Computed values

protolysis reaction RhCl(CO)2(g) + CH3C(O)OH(g) → Rh(CH3C(O)O)(CO)2(g) + HCl(g)
functional: ωB97X-D3(BJ)
Rh-O distance (new bond in the first product): 2.09 Å
Rh-O Mayer bond order (new bond in the first product): 0.86
Hirshfeld charge on the Rh in the first product: 0.27 e
H-Cl distance (new bond in the second product): 1.28 Å
H-Cl Mayer bond order (new bond in the second product): 0.99

(0001) surface of β-Si3N4 covered with NH2 (6.0 nm⁻²) and NH (6.0 nm⁻²), reaction N-H* + SiHMe3 → N-SiMe3* + H2 (first ligand exchange), calculated in a cell of 1.50 square nanometers
functional: r²SCAN+rVV10
remark: charges from the smooth valence density
Bader charge of the reacting N atom at the transition state: -1.89 e
Bader charge of the reacting Si atom at the transition state: 2.81 e

SiH3SiHSiH3* on Si/Ti-terminated Ti5Si3(0001)
functional: rev-vdW-DF2
remark: the program warned about an electronic state
work function change on adsorption (one adsorbate per 1.44 nm²): -0.21 eV
highest harmonic wavenumber of the adsorbate: 2164 cm-1

gallium zinc oxide (amorphous, 1 Ga per 2 Zn), Zn atom (bonded to 4 O at 1.86 to 2.03 Å), defect-free, melt-quenched sample 4
functional: DFT-r2SCAN
remark: such values missed their lab check; a learned potential made the glass; the sign means little, as η is near 1
quadrupole coupling C_Q of ⁶⁷Zn: 30.2 MHz
field-gradient asymmetry η: 0.91

monoclinic HfO2 [P21/c], C on O's site next to Sc on Hf's site, charge +3, on the O site with 3 Hf at 2.04 to 2.14 Å
functional: DFT-r2SCAN
Bader charge of O (one atom 1.5 Å from the defect's centre): -1.30 e
Bader charge of O (one atom 1.6 Å from the defect's centre): -1.29 e
Bader charge of O (one atom 2.3 Å from the defect's centre): -1.36 e
Bader charge of O (one atom 2.7 Å from the defect's centre): -1.35 e
Bader charge of Hf (mean over 2 atoms 3.0 Å from the defect's centre): 2.60 e
Bader charge of O (one atom 3.0 Å from the defect's centre, the lower in value of 2 sorts there): -1.33 e

a free-standing (0001) film of 4 cation layers cut from hexagonal (P-3m1) La2O3, indexed on a 3.9 × 3.9 × 6.1 Å cell, 2×2 cell, with 3 NH3 taken up on each face per 53 Å² cell
functional: r²SCAN+rVV10
remark: not checked against measurements; sensitive to the arrangement of H; the k-mesh can miss a band edge
ionisation energy (mean of both faces): 4.00 eV

indium gallium oxide (amorphous, 1 In per 5 Ga), O atom (bonded to 3 Ga; 3.57 Å from the defect) at interstitial H (charge -1; as H on metal; nearest metals Ga at 1.6 Å, Ga at 2.3 Å, Ga at 2.4 Å, Ga at 2.8 Å and Ga at 3.0 Å)
functional: HSE06 on r²SCAN geometries
remark: such values missed their lab check; a learned potential made the glass; usually not the lowest form at this charge
quadrupole coupling C_Q of ¹⁷O: 5.17 MHz

clean Au(111) single-crystal surface, ordered monolayer of the amine C18H39N (R-NH2 → RNH2*, R = octadecyl), 5.49 molecules/nm², 2 per cell
functional: rev-vdW-DF2
remark: this kind of calculation missed its lab check; such tilts were far too large; without the herringbone reconstruction; not every molecule is bonded to the surface
mean tilt of the tails from the surface normal: 20 degrees

HNMe2 adsorbed on Si(100)-(2×1), with one Br on each dimer atom, molecular adsorption, coverage 0.85 nm⁻²
functional: HSE06-D3//r²SCAN+rVV10
remark: not checked against measurements
adsorption energy (negative if bound): -0.31 eV

uncovered (0001) face of ruthenium, C atom (bonded to 3 H and C; one of 8 alike) of intact adsorbed Hf(NEt2)4, coverage 0.63 × 10¹⁴ cm⁻²
functional: r²SCAN on r²SCAN+rVV10 geometries
Bader charge of C (ground state): -0.02 e
Bader charge of C (with the core hole, counting its charge): -1.13 e
adsorbate's gain of Bader electrons with the core hole (which overstates the charge transfer): 0.54
range of the initial-state C 1s shifts over the like atoms (highest less lowest): 0.37 eV

cubic diamond (carbon), nearest-neighbor O_{C}–B_{C} pair, most stable geometry for each charge state
functional: DD-r²SCAN
lowest principal value of the elastic dipole (positive if it expands the crystal) (charge 0): 2.8 eV
middle principal value of the elastic dipole (positive if it expands the crystal) (charge 0): 3.6 eV
highest principal value of the elastic dipole (positive if it expands the crystal) (charge 0): 27.2 eV

the gas-phase dissociative ionization e⁻ + Co(tBu-dad)2 → Co(tBu-dad)⁺ + tBu-dad + 2 e⁻, tBu-dad: 1,4-di-tert-butyl-1,4-diazabutadiene
functional: ωB97M-V//ωB97X-D3(BJ)
remark: not checked against measurements; spin-contaminated
thermochemical threshold energy at 0 K: 8.62 eV

hydroxylated α-Al2O3(0001) (15.3 bridging OH/nm²), band of the C-H stretch of CH bonded to two C (5 modes per cell) at the reacting site after the step O-H* + SiPh(OMe)3 → O-SiPh(OMe)2* + MeOH, cell covering 1.4 square nanometres
functional: r²SCAN+rVV10
remark: not checked against measurements; the product may have lower forms
infrared intensity (per cell, field normal to the surface): 3.6 km/mol

wurtzite aluminum nitride, Os_{Al} center, charge -2, spin 3/2, about C3v symmetry, nucleus: Al with 4 N at 1.82 to 1.93 Å, 2.84 Å from the atom with the most spin, mean of 3 alike
functional: DFT-HSE06
remark: the isotropic part lacks core polarization
principal ²⁷Al hyperfine value (smallest in size): 2.49 MHz
principal ²⁷Al hyperfine value (middle in size): 3.45 MHz
principal ²⁷Al hyperfine value (largest in size): 4.93 MHz

gaseous Ru(allyl)I(CO)3, name: (allyl)tricarbonyliodoruthenium
functional: binary-encounter-Bethe (BEB) theory on G0W0 levels//ωB97X-D3(BJ)
remark: not checked against measurements
peak total electron-impact ionization cross section: 28.2 Å²
electron energy at the peak of the ionization cross section: 74 eV

HCOOH* → COOH* + H* on EtCp-precovered Ir(211) (1.6 EtCp/nm²), 1.82 nm² of surface per periodic cell
functional: harmonic transition-state theory on RPBE//rev-vdW-DF2
log10 of the forward rate constant in s⁻¹ (200 °C): 9.8
log10 of the forward rate constant in s⁻¹ (300 °C): 10.3
log10 of the forward rate constant in s⁻¹ (400 °C): 10.7
log10 of the backward rate constant in s⁻¹ (300 °C, per site at unit coverages): 0.7